Simulation summary

Compound  Symmetry  System  Method  Remark  Result
reaction C2H2* → 2 CH* on Si-terminated tetragonal MoSi2(112) precovered with 7.3 Si per nm²  -  1.24 nm² cell  harmonic transition-state theory on r2SCAN+rVV10//rev-vdW-DF2  the same calculation in rev-vdW-DF2 missed its lab check on clean surfaces' barriers; the barrier may be too high, as the path starts above the reactants' lowest state; the surface itself rearranges; counts from the reactant's rearranged layer; the top may be too high, as its layer is in a higher form than the reactant's; the search may have missed a lower arrangement of the layer  log10 of the backward rate constant in s⁻¹ (300 °C, per site at unit coverages) -1.9; log10 of the reaction probability per collision from the gas (300 °C) 0.0
amorphous oxide with a metal composition of In:Ga:Zn = 1:1:4  -  O atom (bonded to 1 In and 3 Zn at 1.94 to 2.14 Å), defect-free, quenched sample 4  r2SCAN  such values missed their lab check; a learned potential made the glass  quadrupole coupling C_Q of ¹⁷O 3.04 MHz; field-gradient asymmetry η 0.53
OH-terminated amorphous Al2O3 (7.2 OH nm⁻²)  -  reaction O-H* + Si3H8 → O-SiH(SiH3)2* + H2, 1.11 nm² cell, gas at 10 Pa  transition-state theory on optB88-vdW//r2SCAN+rVV10  not checked against measurements; one patch of a glass that a learned potential made; other bonds change too; the slab has a lower form  Arrhenius activation energy of desorption of the gaseous product (250 °C) 0.04 eV; log10 of the rate constant of desorption of the gaseous product in s⁻¹ (250 °C) 12.9
O3 adsorbed on bare MgO(100)  -  coverage 0.71 per nm², intact  r2SCAN+rVV10  the gap nearly closes, so it's sensitive to the cell and method  net Bader charge on the adsorbate -0.42 e; vacuum level shift on adsorption 0.20 eV
the gas-phase dissociation GaCl → Ga + Cl  -  -  r2SCAN-D4//ωB97X-D3(BJ)  not checked against measurements  bond dissociation energy at 0 K 4.80 eV
gas-phase dissociative ionization e⁻ + InMe2(OSiH3) → InMe(OSiH3)⁺ + CH3 + 2 e⁻  -  -  PBE0-D3(BJ)//ωB97X-D3(BJ)  not checked against measurements  thermochemical threshold energy at 0 K 9.29 eV
F_Te defect in a free-standing 2H-WTe2 monolayer  -  -  HSE06  the defect holds the carrier little better than the perfect sheet does; such values missed their lab check  transition level above valence band (-1/-2) 1.86 eV; transition level below conduction band (-1/-2) -0.34 eV; transition level relative to the vacuum level (-1/-2) -3.13 eV
the reaction Ni(tmeda)Cl* + AlH3Cl* → NiH(tmeda)Cl* + AlH2Cl* on Al/Ni-terminated NiAl(110)  -  tmeda: tetramethylethylenediamine  optB88-vdW//rev-vdW-DF2  this method puts whole depositions too far uphill  reaction energy (each species adsorbed separately) -0.25 eV
AlClF* → AlCl* + F* on the Al-terminated Al3Ta(110) surface  -  -  harmonic transition-state theory on optB88-vdW//rev-vdW-DF2  the same calculation in rev-vdW-DF2 missed its lab check on barriers  log10 of the forward rate constant in s⁻¹ (200 °C) 6.0; log10 of the forward rate constant in s⁻¹ (300 °C) 7.3; log10 of the forward rate constant in s⁻¹ (400 °C) 8.1; log10 of the backward rate constant in s⁻¹ (300 °C, per site at unit coverages) 12.8
carbon  Fd-3m  in uniaxial strain normal to (100), lateral lattice held  r2SCAN  -  volume change (at 18% tensile strain) 18.0 %; volume change (at 21% tensile strain) 21.0 %; volume change (at 24% tensile strain) 24.0 %; volume change (at 27% tensile strain) 27.0 %; volume change (at 30% tensile strain) 30.0 %
anatase-structured TiO2  -  stress-free, space group I41/amd, the ideal anatase cell's axes a ≤ b, single domain at 0 K and fixed strain  PBEsol  the same calculation in r2SCAN+rVV10 missed its lab check  static permittivity along a 63.1; static permittivity along b 63.1; static permittivity along c 29.6
non-crystalline InGaZnO4  -  O atom (bonded to 3 In; 3.69 Å from the defect) at an O vacancy holding one H (charge -1; as H on metal; the missing O was bonded to 1 In, 2 Ga and 1 Zn; nearest metals Ga at 2.0 Å, Zn at 2.0 Å, Ga at 2.2 Å, In at 2.4 Å and Zn at 3.3 Å)  r2SCAN  not checked against measurements; a learned potential made the glass; it may ionize in a larger cell; metals trap two of the electrons, and in HSE06 such forms are almost never as stable as charge +1; without the cell's charged background, about 0.2 eV higher per unit of positive charge; with the core hole its sign may differ  initial-state O 1s binding-energy shift (relative to its element's mean in the defect-free film) -0.50 eV; initial-state O 1s binding-energy shift (relative to the same atom without the defect) 0.03 eV